Computed values

Q: What does PBEsol give for Cr1 Hf2 N1 (space group R-3m) (remark: without LO-TO splitting)?
A: The top optical phonon is 516 cm-1.

Q: What does MACE-MPA-0 (machine-learned potential) give for YNiCu (space group P-6m2)?
A: The lowest optical phonon at the zone centre (negative if imaginary) is 111.4 cm⁻¹.

Task: estimate the DD-r2SCANH result for La1 O6 Ra2 Sb1 (space group R-3) (under uniaxial strain of +1.5% in the [11-20] direction, other dimensions fixed).
Answer: calculated smallest direct gap 6.638 eV

Q: What does SevenNet-l3i5 (machine-learned potential) give for Cl4 In1 Se1 Ta1 (space group C2)?
A: The energy of formation is -1.11 eV/atom.

Q: What does PBEsol+SOC give for Ag2 Br6 Ru1 (space group R-3)?
A: The net moment is 0.20 μB/atom.

Task: estimate the LDA result for B2 Ga1 N1 Sb2 (space group P3m1).
Answer: density of states within about 0.2 eV of the Fermi level 0.084 states/eV per atom

Task: estimate the DSH result for In1 N3 Sc1 Y1 (space group I4mm) (+1.6% biaxial strain parallel to (001), zero out-of-plane strain).
Answer: calculated smallest direct gap 1.955 eV

Task: estimate the HSE06+D3(BJ) result for In1 Sb1 Se1 Te2 (space group C2/m) (ε_[010] = +1%, uniaxial).
Answer: volume 28.4 Å³/atom

Task: estimate the rev-vdW-DF2 result for As1 Bi1 Sb2 Y4 (space group Cmmm) (remark: doubtful: it includes the strain energy of another functional's geometry).
Answer: energy of formation -1.22 eV/atom

Q: What does HISS give for ScRuCo2C (space group P4/mmm)?
A: The density of states within about 0.4 eV of the Fermi level is 0.312 states/eV per atom, the spin polarisation near the Fermi level is -1.59 % and the largest spin moment on one atom is 1.894 μB.

Q: What does PBEsol give for NiAs-type MgTe (space group P63/mmc) (biaxial ε_∥ = +0.5%, (0001) plane) (remark: without LO-TO splitting)?
A: The top optical phonon is 305 cm-1.

Q: What does r2SCAN give for Cu8PdPt (space group P4/m) (remark: doubtful)?
A: The density of states within about 0.2 eV of the Fermi level is 0.366 states/eV per atom.